Calculated properties

At the DFT (r2SCAN) level, Mg3VO4 (magnesium vanadium oxide) (space group Pm-3m) shows a largest spin moment on one atom of 2.557 μB.
At the HISS level, K2Li2RhO4 (space group C2/m) (remark: doubtful) shows a calculated widest gap near the Fermi level of 2.201 eV.
At the r²SCAN+D3(BJ) level, a (100)-oriented surface of CsAgCl2 (cesium silver chloride) (space group P4/nmm) (9.9 Å thick film) shows an electron affinity of 2.64 eV.
According to hybrid DFT (HSE06), the (11-20) surface of Cu2FeAlO4 (space group P-3m1) (5.6 Å film) has an ionization energy of 5.43 eV.
At the DFT (r2SCAN) level, a (100)-oriented surface of CaPtPdGa2 intermetallic (space group P4/nmm) (6.1 Å thick film) shows a work function of 3.73 eV.
At the GAM level, SrMg2Zn2Ge2 (strontium magnesium zinc germanide) (space group R-3m) shows a density of states within about 0.4 eV of the Fermi level of 0.312 states/eV per atom.
According to DFT-PBEsol, ScCu8Sn3 (space group P3m1) has a density of states within about 0.4 eV of the Fermi level of 0.371 states/eV per atom.
At the HISS level, the (100) surface of BeZnGe2As4 (space group I-42m) (13.8 Å film) shows a calculated smallest direct gap of 0.211 eV.
At the SevenNet-l3i5 (machine-learned potential) level, the point defect Va_Y^0 (14-fold site) in MgY4Rh5 intermetallic (space group P4/mmm) (40-atom cell, chemical potentials of the pure elements) shows a formation energy of 3.52 eV.
According to DFT (r2SCAN), the (010) surface of FeCo6Ga5 (space group Cmmm) (18.1 Å film) has a calculated band gap of 0.00 eV.
According to hybrid DFT (HSE06), a (001)-oriented surface of LaNiAu2 intermetallic (space group Cmcm) (7.5 Å thick film) has a calculated band gap of 0.00 eV.
According to PBEsol+D3(BJ), a (100)-oriented surface of Cs2MgSnTe4 (cesium magnesium tin telluride) (space group I-42m) (13.6 Å thick film) (remark: doubtful: it includes the strain energy of another functional's geometry) has a surface energy of 0.38 J/m².
At the vdW-DF2 level, the point defect Va_Sn^0 (site 1 of 3) in Sn3GeSi6 (space group Cm) (30 atoms per supercell) (remark: doubtful) shows a net spin moment of the cell of 0.222 μB and a largest spin moment on one atom of 0.042 μB.
At the DFT-PBEsol level, the point defect Na_Nb (5-fold site) in tetragonal Nb4N3 (on 1 of 20 sublattice sites) shows a substitution energy of 1.79 eV.
According to mBEEF, Rb2Al2As2O (space group P-1) has a calculated band gap of 2.43 eV.
According to DFT-PBEsol, the (10-11) surface of Mg2Rh3Ge2 (space group R-3m) (10.9 Å film) has a surface energy of 1.73 J/m².
At the DFT (r2SCAN) level, a neutral Pt-on-Ni antisite in Fe2Co2PtNi (space group P3m1) (36-atom cell) shows a mean outward shift of the defect site's first shell of neighbours of 0.068 Å and a largest shift of a host atom of 0.156 Å.
According to r²SCAN+SOC, Pb substituting for Bi in Pd6ZnBi (space group P4/mmm) (1 in 4) has a density of states within about 0.4 eV of the Fermi level of 0.692 states/eV per atom.
At the rVV10 level, NbW2S3Te2Se (space group Cm) shows a volume of 22.3 Å³ per atom.
According to r²SCAN+SOC, the point defect Hg_Ga (site 1 of 3) in Sr2NiZn3Ga4 intermetallic (space group C222) (on 1 of 12 sublattice sites) (remark: doubtful: it includes the strain energy of another functional's geometry) has a substitution energy of 0.15 eV.
According to hybrid DFT (HSE06), a neutral Al vacancy (site 4 of 4) in CaMg3Al8 (space group P3m1) (36-atom cell, from the pure elements) (remark: doubtful: it includes the strain energy of another functional's geometry) has a formation energy of 0.53 eV.
According to BEEF-vdW, a (110)-oriented surface of AgCu3 intermetallic (space group P4/mmm) (9.5 Å thick film) has a density of states within about 0.2 eV of the Fermi level of 0.270 states/eV per atom.
At the hybrid DFT (HSE06) level, Sr4Mg2In6Al7Cd (space group P-42m) (two solute atoms far from each other) shows a density of states within about 0.4 eV of the Fermi level of 0.234 states/eV per atom.
According to DFT (r2SCAN), the point defect Li_Mg in pyrite-type magnesium peroxide (on 1 of 16 sublattice sites) has a substitution energy of 3.60 eV.